* NiTc9 (P2_1/m, No. 11): r2SCAN meta-GGA E_f -0.04 eV/atom
* TiSc5N6 (C2/m, No. 12): r2SCAN meta-GGA E_f -2.15 eV/atom
* TlF (Cmcm, No. 63): rev-vdW-DF2 E_f -1.77 eV/atom; vs experiment: TlF (Pbcm): formation enthalpy -324.7 kJ/mol (298 K)
* Hg4ThRa3 (P4/mmm, No. 123): DFT (PBEsol) E_f -0.38 eV/atom
* CoAl3 (P63/mmc): r2SCAN meta-GGA E_f -0.37 eV/atom; vs experiment: CoAl3 (phase not stated): formation enthalpy -36.4 kcal/mol (298 K)
* Be13Zn3Cd4Te20 (P-4m2, No. 115): r²SCAN+rVV10 E_f -0.45 eV/atom
* FeW3B3 (Cmcm, No. 63): r2SCAN meta-GGA E_f -0.37 eV/atom
* ScZrTc4 (P-3m1): r2SCAN meta-GGA E_f -0.34 eV/atom
* HfO2 (Pca2_1, No. 29): HSE06 hybrid DFT E_f -3.61 eV/atom; vs experiment: HfO2 (phase not stated): formation enthalpy -1118 kJ/mol (298 K)
* Cu5LiRb2Se6 (P-4m2, No. 115): r2SCAN meta-GGA E_f -0.62 eV/atom
* pyrite-type CuTe2: rev-vdW-DF2 E_f -0.01 eV/atom
* Bi4Au3Lu3 (I-43d, No. 220): r²SCAN+rVV10 E_f -0.61 eV/atom